Computed values

Q: What does DFT (r2SCAN) give for tantalum trialuminide [I4/mmm] (D0₂₂, [100] uniaxial compression, all other stress components zero)?
A: The shortest interatomic distance d(Ta–Al) at the highest stress for pairs that were neighbours before straining is 2.65 Å, the d_max(Ta–Al) at peak stress over pairs that are neighbors at zero strain is 2.99 Å, the shortest interatomic distance d(Al–Al) at the highest stress for pairs that were neighbours before straining is 2.65 Å and the longest Al–Al bond length at peak stress (bonds as defined in the unstrained crystal) is 2.98 Å.